{"formula": "wurtzite GaN", "sg": "P63mc", "case": "As on N's site next to F on N's site, charge +1, spin 1/2, about C1 symmetry, nucleus: F with 3 Ga at 1.99 to 2.29 Å, part of the defect, 2.54 Å from the atom with the most spin", "xc": "r2SCAN on HSE06 geometries", "remark": "this charge is never the stable one; in a test radical the isotropic part was over 25% off the all-electron value", "isotropic ¹⁹F hyperfine coupling a [MHz]": 927, "axial ¹⁹F hyperfine coupling b (A∥ = a + 2b) [MHz]": 102}